DFT results

## cubic NaRaF$_3$ (Pm-3m, cubic)
r2SCAN, of the electrons alone, at long wavelengths results
birefringence δ: 0.000
refractive index: 1.558

## monoclinic Tl$_2$Te$_3$ (C2/c, monoclinic)
r2SCAN, of the electrons alone, at long wavelengths results
birefringence δ: 0.702
refractive index: 4.230

## orthorhombic KMgAlF$_6$ (Imma, orthorhombic)
r2SCAN, of the electrons alone, at long wavelengths results
birefringence δ: 0.006
refractive index: 1.361

## cubic PbBr$_2$ (Fm-3m, cubic)
r2SCAN, of the electrons alone, at long wavelengths results
birefringence δ: 0.000
refractive index: 2.265
measured: PbBr2 (Pnma): refractive index 2.53 (white light)

## tetragonal CsTlTe$_2$ (I-4m2, tetragonal)
r2SCAN, of the electrons alone results
birefringence δ: 0.116
refractive index: 2.875

## tetragonal K$_3$Mg$_2$Cl$_7$ (I4/mmm, tetragonal)
r2SCAN, of the electrons alone, at long wavelengths results
birefringence δ: 0.007
refractive index: 1.595

## hexagonal RaTiO$_3$ (P6$_3$/mmc, hexagonal)
HSE06, of the electrons alone, at long wavelengths results
birefringence δ: 0.301
refractive index: 2.012

## orthorhombic Li$_2$TiO$_3$ (Pmmn, orthorhombic)
HSE06, of the electrons alone, at long wavelengths results
birefringence δ: 0.317
refractive index: 2.050

## orthorhombic SiIBr (Pnma, orthorhombic)
r2SCAN, of the electrons alone results
birefringence δ: 0.169
refractive index: 2.020

## cubic perovskite KPaO$_3$
r2SCAN, of the electrons alone, at long wavelengths results
birefringence δ: 0.000
refractive index: 2.026

## tetragonal ZrO(C$_4$O$_4$) (P4/m, tetragonal)
r2SCAN, of the electrons alone, at long wavelengths results
birefringence δ: 0.224
refractive index: 1.878

## LaBr3(ClO2)2 (P2/m)
r2SCAN, of the electrons alone results
birefringence δ: 0.995
refractive index: 2.134

## monoclinic Cs$_3$LaI$_4$Br$_2$ (P2$_1$/c, monoclinic)
r2SCAN, of the electrons alone results
birefringence δ: 0.022
refractive index: 1.723

## K2Li2Be3F10 (Fdd2)
r2SCAN, of the electrons alone, at long wavelengths results
birefringence δ: 0.004
refractive index: 1.350

## rhombohedral Rb$_3$Au$_3$P$_2$ (R-3m, rhombohedral)
r2SCAN, of the electrons alone, at long wavelengths results
birefringence δ: 0.531
refractive index: 2.607

## monoclinic Cs$_2$KSc$_3$Zr$_2$S$_{10}$ (Cm, monoclinic)
r2SCAN, of the electrons alone, at long wavelengths results
birefringence δ: 0.536
refractive index: 2.290